Simulation summary

compound	symmetry	theory	result
PmAlO3	R-3c	DFT-r2SCAN	E_form -3.62 eV atom⁻¹
CdSb2O6	#162	DFT-r2SCAN	D_calc 6.49 g cm⁻³; signed distance to the hull of all other phases (positive above) -47 meV atom⁻¹; atomisation energy per atom 4.12 eV atom⁻¹